Computed values

Task: estimate the r²SCAN result for a (112̄0)-oriented AgAl₃(BO₃)₄ surface (R32) (outermost layer O, subsurface 2 O and Al).
Answer: E_vac − E_F 7.54 eV

Q: What does RPA+ on r²SCAN's orbitals give for Mn migration by the interstitial mechanism in InP (zinc-blende, charge +2, unpaired electrons: 5)?
A: The activation energy for 3D migration is 0.88 eV.

Q: What does HSE06 give for a (001)-oriented Ba₂Cu(BO₃)₂ surface (C2/m) (outermost layer Ba, subsurface 2 O, from the bulk band edges)?
A: The electron affinity (EA) is 0.90 eV.

Q: What does r²SCAN give for the (110) surface plane of Mn-Co-Al compound MnCoAl₂ (P4/mmm) (outermost layer half a plane of MnCo, subsurface 2 Al)?
A: The E_vac − E_F is 3.94 eV.